First-principles data

hydroxylated m-ZrO2(-111) slab carrying 4.5 bridging OH per nm², MoO2Cl2 adsorbed on a full inhibitor layer of (dimethylamino)trimethylsilane (bound by SiMe3(NMe2) + H* → SiC3H9* + C2H7N; 3.0 per nm²), less one molecule per cell,, cell footprint 1.33 nm² by r²SCAN+rVV10 => shortest distance from the molecule's Cl to the surface's H 2.29 Å, shortest distance from the molecule's O to the surface's Zr 2.23 Å, shortest distance from the molecule's Mo to the surface's O 2.04 Å, height of the precursor's Mo above the undisturbed layer's top heavy atom -1.2 Å, net Bader charge of the adsorbed molecule -0.20 e
gas-phase dissociative ionization e⁻ + GaCpMe → GaMe + Cp⁺ + 2 e⁻ by r²SCAN-D4//ωB97X-D3(BJ) (remark: not checked against measurements) => thermochemical threshold energy at 0 K 9.56 eV
H-containing amorphous SiOCN (11 at.% H, simulated as Si40O40N18C10H14), one H2 molecule, at one cell's bottleneck, in a ring of 8 Si, 1 C, 2 N and 5 O atoms, centred 2.15 Å from the nearest atom of the undisturbed glass, closest contact H to H 2.09 Å by r²SCAN+rVV10 (remark: the glass is a bond-switching model; the top is approximate, as no saddle converged) => length of the hop over the barrier 4.7 Å, largest net move of an atom of the glass in the hop over the barrier 0.0 Å, barrier of that single hop from its shallower side (at coarser settings) 0.16 eV, barrier of that single hop from its deeper side (at coarser settings) 0.19 eV
a 2-atom Rh cluster on monolayer MoTe2, lowest form found, unreacted with the surface by DFT (PBEsol) (remark: the same calculation in r2SCAN+rVV10 missed its lab check; an atom lies within the surface; a much lower form may have been missed) => binding energy per atom against isolated adatoms (positive if bound) 0.74 eV, energy to detach one atom as an isolated adatom 1.47 eV, energy per atom relative to the bulk metal 2.01 eV, binding energy per atom against free atoms (positive if bound) 4.66 eV
Ru(0001) slab carrying a complete H adlayer in the fcc hollows, reaction BuSH → SH* + C4H9* (BuSH = butanethiol), cell footprint 1.01 nm² by rev-vdW-DF2//r²SCAN+rVV10 (remark: not checked against measurements) => reaction energy (from the separated reactants to the adsorbed products, with the surface annealed) 0.11 eV
Hf(MeCp)2Me(OMe) adsorbed on W(110), with half a layer of O in threefold hollows (2×1), coverage 0.59 per nm², reacted: split into HfC13H17O (on O) and CH3 (on W), 1 Hf-C bond opened by rev-vdW-DF2 (remark: not checked against measurements; other products may be lower) => reactive adsorption energy from the gas (negative if exothermic) -1.91 eV
additional Sb atom in organosilicate glass (SiCOH) with a 25% fraction of CH2 bridging groups, for q = +1, averaged over cells with only the lowest-energy site of each counted by DFT (r2SCAN) (remark: this method missed its lab check; the glass is a bond-switching model) => distance from Sb to its nearest atom 1.71 Å
Al(111) surface carrying 29.0 adsorbed oxygen atoms per nm², with no termination before adsorption, removal of one surface atom as AlO(g), simulation cell with a 0.83 nm² cross-section parallel to the surface by RPBE//r²SCAN+rVV10 (remark: not checked against measurements; a rebuilt layer, which a real surface needn't reach; an upper bound) => removal energy (at the easiest site found, with any ligands taken from the surface) 6.47 eV